Relaxed structures from a DFT study of an O vacancy near the interface of amorphous Al2O3 on β-Ga2O3(-201)

They can include metastable forms and reference structures, such as a clean host or a free molecule. Learned potentials proposed many of the starting structures, and made any amorphous part.

A periodic cell (Al96Ga120O323), relaxed in HSE06:
539
Lattice="10.9108 10.5813 0 -10.2616 10.5813 0 0 0 25.3893" pbc="T T T"
Al 0.458 9.938 0.027
Al 0.784 20.52 0.026
Ga -4.621 8.687 0.112
Ga 5.965 8.689 0.114
Ga 3.668 6.664 0.218
Ga 3.993 17.242 0.217
Ga -0.714 2.256 0.351
Ga 1.682 4.239 0.438
Ga -2.432 10.73 0.42
Ga 8.155 10.731 0.423
Ga -0.391 12.837 0.352
Ga 2.005 14.819 0.439
O 3.369 4.859 0.817
O -5.145 6.945 0.769
O 5.441 6.948 0.771
O 3.692 15.439 0.819
O -2.984 9.08 1.022
O 7.602 9.081 1.024
O 0.983 2.671 1.075
O 0.394 5.518 1.067
O -5.827 9.956 1.102
O 4.758 9.959 1.106
O 1.306 13.253 1.079
O 0.717 16.098 1.072
O -2.198 6.136 1.165
O -0.672 11.051 1.173
O 9.916 11.05 1.173
O -6.381 12.492 1.24
O 4.203 12.494 1.242
O -4.058 14.6 1.16
O 6.527 14.6 1.16
O -1.874 16.717 1.169
O 2.607 7.696 1.294
O -0.102 8.496 1.315
O -8.744 10.427 1.319
O 1.841 10.43 1.322
O -3.613 12.018 1.262
O 6.972 12.018 1.263
O 2.931 18.273 1.292
O 0.221 19.074 1.318
O -1.774 3.387 1.415
O -1.448 13.968 1.419
Ga -4.14 5.891 2.01
Ga -3.815 16.474 2.012
Ga -5.927 14.347 2.082
Ga 4.657 14.347 2.084
Ga -1.901 8.03 2.181
Ga -7.374 9.279 2.161
Ga 3.209 9.282 2.166
Ga -8.191 12.186 2.23
Ga 2.392 12.188 2.235
Ga -1.577 18.612 2.184
Ga 1.033 7.195 2.253
Ga 1.358 17.773 2.253
Ga -5.198 11.378 2.415
Ga 5.385 11.38 2.419
Ga -1.212 4.95 2.478
Ga -2.995 13.483 2.48
Ga 7.59 13.485 2.479
Ga -0.887 15.529 2.482
Ga 0.252 10.114 2.628
Ga 0.577 20.692 2.627
O 4.929 5.32 3.113
O -3.477 7.368 3.137
O 7.108 7.37 3.141
O 5.254 15.899 3.113
O 2.755 3.218 3.153
O 3.077 13.799 3.159
O -0.696 6.718 3.262
O -6.951 10.97 3.296
O 3.632 10.975 3.304
O -4.759 13.11 3.335
O 5.824 13.111 3.336
O -0.374 17.297 3.268
O -2.923 4.639 3.361
O 2.07 6.032 3.428
O -6.304 8.187 3.415
O 4.283 8.192 3.419
O 1.475 8.838 3.418
O -1.339 9.458 3.442
O 9.247 9.458 3.444
O -2.599 15.22 3.365
O 2.393 16.612 3.434
O 1.801 19.414 3.414
O 0.616 1.083 3.478
O -4.136 10.257 3.505
O 6.45 10.261 3.509
O 0.938 11.666 3.483
O -0.067 3.931 3.568
O -1.942 12.35 3.607
O 8.646 12.352 3.601
O 0.253 14.512 3.58
Ga 3.778 6.502 3.954
Ga -4.605 8.538 4.007
Ga 5.981 8.542 4.011
Ga 4.104 17.079 3.957
Ga 1.654 4.361 4.068
Ga 1.976 14.942 4.077
Ga -0.582 2.269 4.15
Ga -2.475 10.685 4.157
Ga 8.112 10.69 4.154
Ga -0.26 12.848 4.162
Ga -0.826 6.879 5.138
Ga -0.506 17.456 5.141
Ga -3.02 4.763 5.211
Ga -7.067 11.097 5.156
Ga 3.507 11.108 5.164
Ga -4.877 13.224 5.195
Ga 5.701 13.229 5.196
Ga -2.7 15.345 5.213
Ga 1.375 8.959 5.261
Ga 1.705 19.53 5.254
O -1.316 5.202 5.725
O 0.857 7.275 5.736
O -7.518 9.425 5.743
O 3.065 9.434 5.749
O -5.366 11.537 5.709
O 5.213 11.542 5.714
O 7.399 13.66 5.749
O -0.999 15.784 5.742
O 1.175 17.855 5.745
O -3.184 13.662 5.759
O 1.502 4.483 5.933
O 3.672 6.604 5.863
O -4.721 8.698 5.89
O 5.865 8.708 5.895
O 1.818 15.065 5.943
O 3.995 17.18 5.865
O -0.709 2.388 6
O -4.171 5.951 5.956
O -1.968 8.052 5.951
O 0.207 10.168 6.008
O -2.579 10.833 5.996
O 8.012 10.838 5.995
O -8.195 12.289 5.971
O 2.378 12.29 5.993
O -0.394 12.973 6.011
O -6.026 14.415 5.954
O 4.551 14.416 5.956
O -3.844 16.542 5.954
O -1.647 18.632 5.959
O 0.536 20.742 5.992
Ga 4.851 5.389 6.938
Ga -3.526 7.484 6.949
Ga -6.485 8.345 6.937
Ga 4.095 8.356 6.943
Ga 5.178 15.962 6.949
Ga 0.507 1.133 6.989
Ga 2.678 3.253 6.971
Ga -0.294 4.139 6.994
Ga 1.901 6.235 6.963
Ga 7.052 7.494 6.958
Ga -1.354 9.593 7.007
Ga 9.233 9.59 6.988
Ga -4.331 10.476 6.969
Ga 6.253 10.486 6.968
Ga 0.808 11.718 7.029
Ga -2.15 12.595 7.02
Ga 8.431 12.609 7.015
Ga 3 13.831 6.985
Ga 0.026 14.72 7.003
Ga 2.223 16.81 6.964
O 2.521 7.791 7.948
O 2.848 18.364 7.949
O 0.926 2.902 8.002
O -1.86 3.575 8.006
O 3.11 5.027 7.992
O 0.351 5.657 7.997
O -5.312 7.123 7.978
O 5.276 7.132 7.976
O -3.129 9.214 7.978
O 7.456 9.236 7.989
O -5.876 9.893 7.956
O 4.713 9.899 7.97
O -0.972 11.363 8.036
O 9.64 11.362 8.004
O -3.73 12.033 7.99
O 6.867 12.029 7.998
O 1.231 13.489 8.017
O -1.536 14.144 8.039
O 3.426 15.604 7.993
O 0.666 16.245 8.01
O -2.495 6.419 8.212
O -0.31 8.505 8.211
O -8.715 10.642 8.216
O 1.865 10.649 8.236
O -6.543 12.771 8.208
O 4.048 12.775 8.219
O -4.365 14.917 8.209
O 6.219 14.901 8.218
O -2.176 17.013 8.223
O 0.01 19.107 8.226
Ga -3.01 4.763 8.806
Ga -0.803 6.839 8.794
Ga 1.372 8.966 8.777
Ga -7.017 11.081 8.759
Ga 3.565 11.089 8.761
Ga -4.869 13.245 8.757
Ga 5.73 13.228 8.791
Ga -2.682 15.353 8.8
Ga -0.485 17.438 8.798
Ga 1.709 19.543 8.773
Ga -5.416 7.244 9.848
Ga 5.177 7.242 9.844
Ga -3.195 9.291 9.84
Ga 7.348 9.377 9.85
Ga 0.833 3.028 9.869
Ga 3.008 5.134 9.867
Ga 9.531 11.492 9.861
Ga -1.25 11.583 9.938
Ga 1.076 13.603 9.881
Ga 3.306 15.713 9.863
O 0.319 1.346 10.399
O 2.546 3.442 10.409
O 4.708 5.562 10.425
O -3.714 7.635 10.415
O 6.87 7.69 10.406
O -1.516 9.764 10.388
O 9.04 9.81 10.409
O 0.54 11.933 10.414
O 2.788 14.041 10.41
O 4.997 16.156 10.433
O -0.336 4.216 10.643
O -6.554 8.446 10.633
O 4.021 8.424 10.627
O 1.271 9.078 10.635
O -4.37 10.506 10.573
O 6.186 10.57 10.62
O -7.127 11.208 10.612
O 3.438 11.212 10.62
O 8.37 12.684 10.638
O -4.82 13.302 10.634
O 1.588 19.664 10.633
O -3.099 4.875 10.674
O 1.855 6.32 10.671
O -0.902 6.965 10.659
O 5.618 13.346 10.654
O -0.044 14.832 10.686
O -2.746 15.443 10.671
O 2.18 16.927 10.671
O -0.59 17.572 10.669
Ga -3.462 12.033 11.292
Ga -1.906 3.648 11.649
Ga -5.914 10.016 11.647
Ga 4.635 9.98 11.629
Ga -8.899 10.858 11.63
Ga 1.65 10.857 11.599
Ga 6.806 12.11 11.649
Ga 0.278 5.755 11.684
Ga -2.685 6.617 11.722
Ga 2.466 7.864 11.666
Ga -0.497 8.727 11.656
Ga -6.688 12.943 11.693
Ga 3.851 12.985 11.657
Ga -4.515 15.079 11.699
Ga 6.026 15.104 11.712
Ga 0.633 16.388 11.693
Ga -2.375 17.267 11.706
Ga 2.814 18.47 11.663
Ga -0.168 19.331 11.664
Ga -1.538 14.428 11.846
O 0.121 10.276 12.632
O -8.294 12.397 12.618
O 2.296 12.382 12.614
O -6.088 14.517 12.644
O 0.441 20.877 12.621
O -4.259 6.058 12.704
O -2.062 8.179 12.654
O -7.722 9.601 12.671
O 2.879 9.606 12.661
O -5.614 11.696 12.718
O 5.05 11.753 12.715
O -3.223 13.924 12.721
O 7.252 13.874 12.736
O 4.443 14.537 12.654
O -3.922 16.657 12.677
O -1.734 18.784 12.66
O -0.876 2.584 12.842
O -1.456 5.411 12.774
O 0.691 7.53 12.78
O -4.891 8.907 12.833
O 5.687 8.911 12.834
O 7.844 11.037 12.843
O -2.736 11.055 12.794
O -0.541 13.152 12.806
O -1.123 16.056 12.82
O 1.01 18.12 12.79
O 1.322 4.672 12.853
O 3.481 6.828 12.946
O 1.624 15.267 12.871
O 3.798 17.426 12.958
Ga -1.039 11.473 13.347
Ga 0.822 3.002 13.389
Ga 2.998 5.126 13.441
Ga -3.216 9.376 13.394
Ga 7.361 9.369 13.422
Ga 9.543 11.487 13.352
Ga 1.159 13.577 13.386
Ga -5.412 7.272 13.465
Ga 5.173 7.267 13.459
Ga 3.3 15.733 13.464
Al -7.785 9.73 14.438
Al 2.795 9.731 14.428
Al -5.591 11.775 14.495
Al 4.994 11.79 14.52
Al -3.351 13.949 14.524
Al 7.216 13.958 14.534
Al -1.436 5.489 14.597
Al 0.567 7.64 14.594
Al -1.103 16.093 14.649
Al 0.894 18.235 14.606
O -6.129 10.137 14.95
O 4.451 10.151 14.936
O -3.96 12.334 14.974
O 6.622 12.339 15
O -2.037 3.872 15.075
O 0.2 5.971 15.111
O -8.958 10.824 15.146
O 1.625 10.819 15.144
O -1.691 14.459 15.069
O 0.533 16.571 15.135
O 0.745 2.906 15.217
O 2.167 8.236 15.152
O -3.31 9.501 15.24
O -1.172 11.561 15.177
O 9.415 11.561 15.188
O 1.062 13.475 15.208
O -4.57 15.101 15.2
O 5.998 15.105 15.213
O 2.493 18.821 15.166
O 2.899 5.028 15.251
O -2.56 6.671 15.316
O -5.232 7.37 15.31
O 5.354 7.37 15.305
O 7.268 9.496 15.261
O 3.212 15.621 15.271
O -2.238 17.266 15.336
O -0.594 8.752 15.398
O -6.723 12.878 15.357
O 3.853 12.887 15.363
O -0.271 19.342 15.406
Al -4.14 6.065 15.914
Al -3.819 16.646 15.916
Al -8.395 12.291 16.003
Al 2.182 12.284 16.006
Al -2.955 11.256 16.106
Al 7.634 11.259 16.119
Al -6.187 14.466 16.098
Al 4.393 14.475 16.11
Al -0.935 2.73 16.211
Al -5.014 9.055 16.158
Al 5.568 9.054 16.166
Al -0.085 10.353 16.169
Al 10.51 10.361 16.172
Al -0.607 13.31 16.209
Al 1.376 5.156 16.44
Al -2.121 8.293 16.42
Al 8.462 8.31 16.442
Al 1.708 15.752 16.461
Al 2.339 8.315 16.956
O -2.288 12.849 17.043
Al 2.669 18.903 16.97
O 0.112 1.374 17.122
O -4.611 10.71 17.054
O 5.964 10.709 17.057
O 0.435 11.952 17.118
O 8.3 12.841 17.061
O -0.09 4.172 17.181
O -1.862 10.213 17.23
O 8.718 10.207 17.241
O 0.242 14.753 17.18
O 1.511 6.786 17.34
O -3.826 8.088 17.333
O 6.753 8.088 17.344
O -6.63 9.047 17.261
O 3.95 9.045 17.251
O 2.669 4.185 17.424
O -3.655 5.253 17.393
O 2.994 14.773 17.44
O -3.332 15.835 17.393
O 1.839 17.375 17.357
O 1.039 9.457 17.45
O -7.653 11.614 17.544
O 2.927 11.609 17.545
O 1.368 20.046 17.455
O -1.273 7.194 17.703
O -5.16 14.102 17.664
O 5.425 14.101 17.673
O -0.949 17.779 17.713
Al -6.162 10.72 17.907
Al 4.416 10.716 17.913
Al -3.281 13.987 18.075
Al 7.304 13.986 18.083
Al -9.179 11.014 18.284
Al 1.4 11.005 18.283
Al -2.377 5.949 18.357
Al -2.057 16.533 18.362
Al 3.819 4.12 18.724
Al 0.331 7.42 18.687
Al 4.148 14.702 18.736
Al 0.656 18.003 18.697
Al -2.471 11.113 18.815
Al 8.115 11.117 18.823
Al -0.366 4.108 18.91
Al -0.04 14.691 18.911
O -2.117 4.259 18.969
O -1.791 14.841 18.964
Al -3.956 8.271 19.106
Al 6.627 8.273 19.116
O -3.632 12.499 19.157
O 6.95 12.497 19.166
O 0.115 5.747 19.555
O 2.104 7.905 19.625
O 0.441 16.328 19.559
O 2.432 18.492 19.631
O 4.173 5.564 19.667
O -3.105 6.806 19.718
O -5.659 8.341 19.712
O 4.922 8.343 19.711
O -3.039 9.63 19.703
O 7.546 9.632 19.71
O -5.891 11.024 19.658
O 4.689 11.023 19.662
O 4.499 16.147 19.674
O -2.785 17.387 19.724
O 0.458 2.878 19.86
O -0.282 8.584 19.92
O -1.127 11.266 19.892
O 9.459 11.268 19.899
O 0.781 13.458 19.859
O 0.044 19.169 19.925
O -9.102 10.763 19.954
O 1.483 10.757 19.953
O -6.778 13.523 19.997
O 3.807 13.521 20.004
Al 3.608 7.178 20.117
Al 3.936 17.762 20.123
Al -5.043 12.648 20.274
Al 5.539 12.646 20.279
Al 1.935 3.069 20.817
Al 1.229 9.105 20.841
Al -6.172 9.715 20.79
Al 4.41 9.713 20.793
Al 2.257 13.648 20.82
Al 1.557 19.694 20.843
Al -0.066 1.278 20.905
Al -1.528 9.604 20.864
Al 9.059 9.605 20.868
Al 0.257 11.856 20.903
O -4.456 14.298 20.972
O 6.128 14.298 20.976
Al 5.025 5.297 21.343
Al 0.319 5.818 21.303
Al 5.35 15.879 21.348
Al 0.644 16.396 21.308
Al -2.603 6.495 21.392
Al -2.279 17.075 21.397
O 1.66 4.658 21.667
O 1.984 15.236 21.671
O -1.353 5.234 21.835
O -6.496 6.864 21.805
O 4.09 6.863 21.8
O -7.672 9.43 21.763
O 2.911 9.427 21.764
O -1.029 15.814 21.838
O -1.941 8.029 21.919
O 0.01 10.239 21.917
O -1.616 18.609 21.922
O 0.337 20.823 21.92
O 1.563 1.829 21.955
O 0.9 7.316 22.003
O -4.857 12.054 21.97
O 5.727 12.052 21.974
O 1.886 12.407 21.956
O 1.225 17.893 22.006
O -4.18 6.241 22.074
O 6.404 6.239 22.077
O -5.048 9.322 22.082
O 5.536 9.32 22.083
O -1.099 2.208 22.244
O -0.775 12.788 22.243
O -2.444 10.536 22.328
O 8.142 10.535 22.332
Al -4.105 10.648 22.749
O 4.282 4.406 22.765
Al -5.105 7.648 22.821
Al 5.479 7.646 22.822
Al 6.48 10.646 22.751
Al -4.661 13.713 22.761
Al 5.925 13.712 22.764
O 4.608 14.989 22.77
Al -1.704 3.734 22.903
Al -1.38 14.313 22.905
Al 2.641 4.76 23.167
Al -1.001 11.224 23.215
Al 9.585 11.225 23.217
Al 2.966 15.34 23.17
O -3.402 3.692 23.494
O -3.078 14.274 23.494
Al -7.485 9.411 23.553
Al 3.1 9.411 23.554
Al 1.728 1.722 23.677
Al 0.973 7.37 23.732
Al -1.964 8.3 23.664
Al 2.052 12.301 23.678
Al 1.297 17.95 23.735
Al -1.639 18.881 23.667
O -3.672 7.972 23.982
O 6.913 7.972 23.984
O 2.048 3.411 24.148
O -7.216 11.114 24.101
O 3.37 11.114 24.102
O 2.372 13.99 24.149
O 2.192 6.135 24.213
O -0.727 7.045 24.24
O -6.322 8.163 24.184
O 4.263 8.161 24.184
O 2.516 16.714 24.216
O -0.403 17.625 24.243
O 1.524 8.95 24.263
O 1.85 19.531 24.262
O 0.233 1.027 24.36
O -0.849 4.153 24.411
O -1.172 9.727 24.403
O 9.416 9.727 24.405
O 0.556 11.608 24.361
O -4.998 12.995 24.407
O 5.589 12.994 24.409
O -0.526 14.734 24.414
O -4.399 10.498 24.5
O 6.184 10.496 24.502
O -2.006 12.252 24.684
O 8.58 12.25 24.684
Al -5.78 11.55 25.145
Al 4.806 11.551 25.148
Al -3.451 13.454 25.148
Al 7.137 13.454 25.149
Al -1.007 5.662 25.298
Al -0.684 16.243 25.302
